4H-silicon carbide (space group P6_3mc, #186), point defect W_{C}, substitutional site 2b, coordination number 4 with Si ligands, mean bond length at the site 1.88 Å by r2SCAN with HSE06 band edges => highest stable defect charge state 3 e, lowest charge state that is stable -1 e